First-principles data

| compound | space group | theory | net spin moment [μ_B/atom] |
|---|---|---|---|
| RaBaCo$_2$O$_6$ | No. 26 | r²SCAN | 0.00 |
| FePdF$_5$ | No. 52 | r²SCAN | 0.00 |
| Cu2ZnSnS4 | I-4 | r²SCAN | 0.00 |
| Na4Gd2O5 | I4/mmm | r²SCAN | 0.00 |